With vdW-DF-cx, we obtain for Mo substituting for Nb (site 2 of 2) in NbIr (Pmma) (1 in 12) (remark: doubtful: it includes the strain energy of another functional's geometry) a substitutional energy of 0.41 eV. Calculations on the (0 1 0) surface plane of PtY2Si (Amm2) (4.0 Å film) with HSE06 (remark: doubtful: this k-mesh is coarse for a metal) yield a CBM depth below vacuum of 1.85 eV.